r2SCAN ΔSCF predicts that a Zn atom (neighbours O at 1.80, 1.84 and 2.06 Å; nearest metal Ga at 2.75 Å; 2.06 Å from the defect) at an O vacancy (charge +2; the missing O was bonded to 1 Ga and 3 Zn; nearest metals Ga at 2.0 Å, Zn at 2.1 Å, Zn at 2.6 Å, Zn at 2.7 Å and Ga at 3.2 Å) in amorphous Ga-Zn mixed oxide with a molar Ga-to-Zn ratio of 1:5 (remark: not checked against measurements; a learned potential made the glass; without the cell's charged background, about 0.2 eV higher per unit of positive charge) has a Zn 2p core-level shift (CLS) from the mean Zn binding energy in the pristine film of 1.51 eV.

PBEsol ΔSCF on HSE06 geometries gives a Zn atom (bonded to 3 O at 1.92 to 2.22 Å and 1 Ga at 2.45 Å; 1.6 Å from the defect's centre; 0.7 Å into the amorphous InGaZnO4 from the interface) at an O vacancy (charge 0; 0.2 Å into the amorphous InGaZnO4 from the interface) in a stack of a-Al2O3-coated a-InGaZnO4 (remark: atoms' shifts narrowly missed their lab check; one small model of the interface) a Zn 2p core-level shift (CLS) referenced to the same atom in the defect-free cell of 0.03 eV, a Zn 2p ΔBE, initial-state part (with defect minus without, same atom) of 0.60 eV and a contribution of final-state screening to the zinc 2p XPS shift compared with the same atom without the defect of -0.57 eV.